Relaxed structures from a DFT study of Co at the Σ3 (112)[1-10] symmetric tilt grain boundary in fcc Rh

They can include metastable forms and reference structures, such as a clean host or a free molecule. Learned potentials proposed many of the starting structures, and made any amorphous part.

A bicrystal and its third vector (CoRh127, net moment 3.6 μB), relaxed in r2SCAN:
128
Lattice="5.3749 6.5829 -0.0037 -5.3749 6.5829 -0.0037 0 -0.0142 25.2127" pbc="T T T"
Rh 0.671 1.581 0.534
Rh -2.017 8.161 0.533
Rh 0.671 8.163 0.534
Rh 3.358 8.164 0.535
Rh 2.015 6.033 1.347
Rh -3.361 6.033 1.351
Rh -0.672 6.033 1.351
Rh 4.702 6.033 1.351
Rh -2.016 3.811 1.979
Rh 0.672 3.81 1.972
Rh -2.017 10.393 1.968
Rh 0.67 10.393 1.972
Rh -0.673 1.641 2.819
Rh -3.36 8.223 2.811
Rh -0.673 8.223 2.815
Rh 2.014 8.224 2.816
Rh -4.705 6.021 3.648
Rh -2.017 6.019 3.647
Rh 0.672 6.021 3.644
Rh 3.358 6.019 3.648
Rh -0.67 3.831 4.342
Rh 2.015 3.829 4.333
Rh -0.674 10.412 4.333
Rh 2.012 10.414 4.338
Rh 0.672 1.643 5.147
Rh 0.67 8.226 5.147
Rh 3.358 8.229 5.149
Rh -2.017 8.228 5.151
Rh -3.361 6.035 5.957
Rh -0.672 6.035 5.957
Rh 2.015 6.033 5.956
Rh 4.702 6.033 5.96
Rh -2.017 3.835 6.668
Rh 0.672 3.831 6.659
Rh -2.017 10.414 6.669
Rh 0.669 10.414 6.659
Rh -0.671 1.636 7.473
Rh -3.358 8.222 7.465
Rh -0.675 8.222 7.469
Rh 2.013 8.219 7.469
Rh -4.704 6.032 8.292
Rh -2.017 6.027 8.285
Rh 0.671 6.032 8.289
Rh 3.358 6.024 8.29
Rh -0.67 3.845 8.968
Rh 2.022 3.837 8.997
Rh -0.68 10.42 8.997
Rh 2.012 10.428 8.965
Rh 0.674 1.639 9.802
Rh -2.017 8.238 9.799
Rh 0.668 8.222 9.802
Rh 3.358 8.221 9.799
Rh 2.024 6.044 10.643
Rh 4.692 6.044 10.647
Rh -3.357 6.068 10.657
Rh -0.676 6.068 10.657
Co -2.017 10.425 11.243
Rh -2.017 3.831 11.26
Rh 0.662 3.828 11.253
Rh 0.679 10.411 11.253
Rh -0.675 1.704 12.081
Rh -3.354 8.336 12.063
Rh -0.679 8.336 12.066
Rh 2.017 8.287 12.077
Rh -3.367 4.971 13.141
Rh -0.666 4.971 13.14
Rh 2.036 4.951 13.112
Rh -0.694 11.534 13.112
Rh -4.698 7.098 13.926
Rh -2.017 7.104 13.922
Rh 0.665 7.098 13.93
Rh 3.358 7.086 13.933
Rh -0.674 2.738 14.575
Rh 2.013 2.731 14.583
Rh -0.671 9.314 14.583
Rh 2.015 9.321 14.571
Rh -2.017 4.909 15.413
Rh 0.672 4.905 15.41
Rh 3.358 4.902 15.407
Rh 0.67 11.487 15.41
Rh -3.359 7.107 16.232
Rh -0.674 7.107 16.236
Rh 2.012 7.106 16.23
Rh 4.704 7.106 16.23
Rh -2.017 2.714 16.933
Rh 0.671 2.713 16.932
Rh -2.017 9.297 16.935
Rh 0.671 9.296 16.932
Rh -3.361 4.902 17.744
Rh -0.672 4.902 17.744
Rh 2.015 4.901 17.743
Rh -0.674 11.484 17.743
Rh -4.705 7.095 18.542
Rh -2.017 7.095 18.548
Rh 0.672 7.095 18.546
Rh 3.358 7.095 18.542
Rh -0.673 2.716 19.263
Rh 2.014 2.716 19.261
Rh -0.672 9.299 19.261
Rh 2.015 9.298 19.26
Rh -2.017 4.909 20.065
Rh 0.671 4.909 20.063
Rh 3.358 4.91 20.067
Rh 0.671 11.492 20.063
Rh -3.36 7.096 20.873
Rh -0.673 7.096 20.877
Rh 2.014 7.095 20.875
Rh 4.702 7.095 20.875
Rh -2.017 2.703 21.573
Rh 0.67 2.703 21.569
Rh -2.017 9.286 21.569
Rh 0.672 9.286 21.569
Rh -3.361 4.905 22.4
Rh -0.672 4.905 22.4
Rh 2.015 4.906 22.397
Rh -0.673 11.489 22.397
Rh -4.704 7.076 23.236
Rh -2.017 7.075 23.24
Rh 0.671 7.076 23.24
Rh 3.358 7.076 23.24
Rh -0.673 2.714 23.871
Rh 2.015 2.715 23.867
Rh -0.673 9.298 23.867
Rh 2.015 9.297 23.867
Rh -2.017 4.846 24.682
Rh 0.671 4.845 24.678
Rh 3.358 4.845 24.682
Rh 0.671 11.428 24.678

A bicrystal and its third vector (CoRh63, net moment 4.3 μB), relaxed in r2SCAN:
64
Lattice="5.3749 0 -0.0001 2.6874 6.5829 -0.0058 -0.0002 -0.0222 25.1837" pbc="T T T"
Rh 0.672 1.583 0.537
Rh 3.36 1.583 0.537
Rh 4.703 6.037 1.349
Rh 7.392 6.037 1.349
Rh 3.36 3.815 1.975
Rh 6.047 3.814 1.975
Rh 2.016 1.643 2.817
Rh 4.704 1.643 2.817
Rh 3.36 6.025 3.646
Rh 6.047 6.022 3.642
Rh 2.018 3.834 4.339
Rh 4.701 3.834 4.339
Rh 3.36 1.649 5.149
Rh 6.047 1.65 5.152
Rh 4.705 6.039 5.956
Rh 7.39 6.039 5.956
Rh 3.36 3.843 6.661
Rh 6.047 3.838 6.665
Rh 2.016 1.644 7.469
Rh 4.704 1.644 7.469
Rh 3.36 6.027 8.287
Rh 6.047 6.03 8.29
Rh 2.006 3.843 8.992
Rh 4.713 3.843 8.992
Rh 3.36 1.648 9.799
Rh 6.047 1.654 9.797
Rh 4.712 6.062 10.647
Rh 7.384 6.062 10.647
Rh 3.36 3.832 11.236
Co 6.047 3.851 11.241
Rh 2.009 1.762 12.056
Rh 4.71 1.762 12.057
Rh 4.717 4.95 13.098
Rh 7.377 4.95 13.098
Rh 0.672 0.504 13.895
Rh 3.359 0.504 13.896
Rh 2.014 2.724 14.563
Rh 4.705 2.724 14.563
Rh 3.359 4.897 15.384
Rh 6.047 4.894 15.38
Rh 2.017 0.512 16.203
Rh 4.702 0.512 16.203
Rh 3.359 2.703 16.907
Rh 6.047 2.702 16.911
Rh 2.016 4.892 17.715
Rh 4.703 4.892 17.715
Rh 0.672 0.502 18.518
Rh 3.359 0.503 18.519
Rh 2.016 2.705 19.236
Rh 4.703 2.705 19.236
Rh 3.36 4.899 20.036
Rh 6.047 4.899 20.036
Rh 2.016 0.502 20.849
Rh 4.703 0.502 20.849
Rh 3.36 2.692 21.544
Rh 6.047 2.693 21.545
Rh 2.016 4.894 22.371
Rh 4.703 4.894 22.371
Rh 0.672 0.481 23.213
Rh 3.36 0.482 23.211
Rh 2.015 2.703 23.841
Rh 4.704 2.703 23.841
Rh 3.359 4.832 24.652
Rh 6.047 4.834 24.651
